First-principles data

crystal; space group; method; computed band-gap energy [eV]
Li4NBr; R-3m; HSE06 hybrid DFT; 2.76